Computed values

| Crystal | Symmetry | Functional | Remark | Result |
|---|---|---|---|---|
| monoclinic Ga2Mn2SiY2 | C2/m | PBEsol | - | lowest zone-centre optic mode frequency (negative when imaginary) 70.48 cm-1 |
| trigonal S2TeY2 | P-3m1 | PBEsol | - | lowest zone-centre optic mode frequency (negative when imaginary) 89.94 cm-1; average high-frequency dielectric constant 8.268; mean long-wavelength refractive index 2.876 |
| tetragonal Mn4Pd5 | I4/mmm | PET-OMat-S (machine-learned potential) | not the ground state | lowest zone-centre optic mode frequency (negative when imaginary) 67.48 cm-1 |
| rhombohedral AlF6Ni | R-3 | PET-OMat-S (machine-learned potential) | - | lowest zone-centre optic mode frequency (negative when imaginary) 138.1 cm-1 |